Calculated properties

tetragonal sodium tetrathiophosphate (P-42_1c); r2SCAN+rVV10; elastic shear modulus 9.3 GPa; modulus of elasticity 25 GPa
magnesium molybdate (P3_121); r2SCAN+U; total magnetic moment per atom 0.00 μ_B/atom